Calculated properties

gadolinium- and silicon-doped Pca2_1 Hf₀.₅Zr₀.₅O₂ with the two dopants on 6.25% and 3.12% of the cation sites respectively and 1.56% of the O sites vacant for charge compensation, zero stress, single Zr₁₅Hf₁₄Gd₂SiO₆₃ SQS, lowest-energy unconstrained switching path found, 32 f.u. reversed by r2SCAN+rVV10 (remark: 4f levels left out) -> volume per cation at the transition state 34.00 Å^3, computed Eg (at the transition state) 4.44 eV
rock salt-type AlN:Mg,Ti (4.17% Mg, 4.17% Ti, relative to all cations), relaxed lattice parameters and positions (zero stress), one Al₄₄Mg₂Ti₂N₄₈ SQS, no configurational averaging by r2SCAN+rVV10 -> V/N_cation 16.68 Å^3
wurtzite GaN alloyed with B at 16.7% of the cation sites, (0001) thin film under -2% biaxial strain, one quasirandom Ga₄₀B₈N₄₈ supercell by r2SCAN+rVV10 -> V/N_cation 19.96 Å^3, c-to-a ratio 1.692, ⟨u⟩ 0.3742, average biaxial film stress σf (compressive negative) -10.8 GPa
Al₀.₆₇Sc₀.₃₃N in the flat-layer P6_3/mmc-type hexagonal structure (planarity imposed), cation sites 6.25% occupied by Ti and 2.08% vacant for charge neutrality, relaxed lattice parameters and positions (zero stress), one Al₂₈Sc₁₆Ti₃N₄₈ SQS, no configurational averaging by r2SCAN+rVV10 -> V/N_cation 22.05 Å^3, c-to-a ratio 1.244
HfO₂:Ti (Pca2₁, Ti on 18.8% of cation sites), relaxed lattice parameters and positions (zero stress), one Hf₂₆Ti₆O₆₄ SQS, no configurational averaging by r2SCAN+rVV10 -> V/N_cation 32.31 Å^3, mean polar displacement of the anions from their fluorite sites 0.274 Å
polar orthorhombic (Pca21) Hf0.5Zr0.5O2 with Al on 3.12% of the cation sites, Ga on 3.12% of the cation sites and compensating vacancies on 1.56% of the O sites, stress-free, one quasi-random Hf15Zr15AlGaO63 cell by r2SCAN+rVV10 -> V/N_cation 33.28 Å^3, mean polar displacement of the anions from their fluorite sites 0.243 Å
Hf₀.₅Zr₀.₅O₂:Ce (Pca2₁, Ce on 6.25% of cation sites), relaxed lattice parameters and positions (zero stress), one Hf₁₅Zr₁₅Ce₂O₆₄ SQS, no configurational averaging by r2SCAN+rVV10 -> V/N_cation 33.99 Å^3, mean polar displacement of the anions from their fluorite sites 0.280 Å
wurtzite Al0.67Sc0.33N with Y on 16.7% of the cation sites, (0001) film at 0% biaxial strain, one quasi-random Al24Sc16Y8N48 cell by r2SCAN+rVV10 -> V/N_cation 25.12 Å^3, c-to-a ratio 1.471, ⟨u⟩ 0.4088, average biaxial film stress σf (compressive negative) 0.0 GPa
Ga-La co-doped wurtzite AlN with 4.17% Ga and 4.17% La on the cation sites, relaxed lattice parameters and positions (zero stress), one Al₄₄Ga₂La₂N₄₈ SQS, no configurational averaging by r2SCAN+rVV10 -> V/N_cation 21.55 Å^3, c-to-a ratio 1.604, ⟨u⟩ 0.3816
wurtzite GaN alloyed with Sc at 50% of the cation sites, (0001) film, +2% biaxial strain, Ga₂₄Sc₂₄N₄₈ SQS cell, homogeneous polarization switching via the h-BN-like structure by r2SCAN+rVV10 -> volume per cation at the transition state 23.70 Å^3, c/a (TS) 1.332, computed Eg (at the transition state) 1.72 eV
antipolar orthorhombic (Pbca) Hf0.5Zr0.5O2 with Gd on 6.25% of the cation sites and compensating vacancies on 1.56% of the O sites, clamped to the polar phase's (111) plane at +2% biaxial strain, in its own lowest orientation, one quasi-random Hf15Zr15Gd2O63 cell by r2SCAN+rVV10 -> V/N_cation 34.49 Å^3, average biaxial film stress σf (compressive negative) 7.0 GPa
Hf₀.₅Zr₀.₅O₂ (polar orthorhombic Pca2₁) doped with La on 6.25% of the cation sublattice and charge-balanced by vacancies on 1.56% of O sites, (001) thin film, in-plane biaxial strain +1%, one Hf₁₅Zr₁₅La₂O₆₃ quasirandom supercell, homogeneous ferroelectric switching along the Pbcm path in which O²⁻ penetrates the cation planes by r2SCAN+rVV10 -> volume per cation at the transition state 33.84 Å^3, computed Eg (at the transition state) 3.90 eV